SrWO4 [P2/c], +3% uniaxial strain along [001], other dimensions held
functional: mBEEF
remark: doubtful
mean electron mass: 5.57 electron masses

Fe$_2$OsB$_3$ (iron osmium boride) [R32]
functional: DFT-r2SCAN
density of states within about 0.2 eV of the Fermi level: 0.357 states/eV per atom
shear modulus (Hill average): 188.7 GPa
Young's modulus (Hill average): 473.3 GPa
elastic constant C11: 515.1 GPa
elastic constant C12: 191.6 GPa
elastic constant C13: 200.7 GPa